Simulation summary

orthorhombic FrKMnF5 (No. 47) | HSE06 (remark: doubtful) | CBM effective mass: 8.28 mₑ
tetragonal Ba3ZnP2O (No. 123), under an applied pressure of 3 GPa | HLE17 (remark: doubtful) | CBM effective mass: 0.74 mₑ